Simulation summary

At the PBEsol ΔSCF on r²SCAN+rVV10 geometries level, a surface Hf atom (bonded to 6 O, and to O of the adsorbate; 1.8 Å below the adsorbate-free surface's top heavy atom) beside the adsorbed product of the step (O)2Hf(NEtMe)2* + H2O → (O)2Hf(NEtMe)(OH)* + HNEtMe (earlier: Hf(NEtMe)4 binds at O-H and loses NEtMe as HNEtMe, then the grafted group loses NEtMe as HNEtMe to another O-H) on OH-terminated m-HfO$_2$($\bar{1}$11) (terminal OH: 2.3 nm⁻², bridging OH: 2.3 nm⁻²) (adsorbed at an areal density of 0.76/nm²) (remark: its lab check passed, but had no case like this; the product may have lower forms; less sure for a transition metal in a compound) shows a core-level Hf 4f7/2 binding-energy shift (relative to the substrate's own line) of 0.07 eV.